Crystal	Space group	Theory	Lowest optical phonon frequency at Γ (imaginary shown as negative) [cm-1]
NaLiTa₂O₆	R3	SevenNet-l3i5 (machine-learned potential)	116.3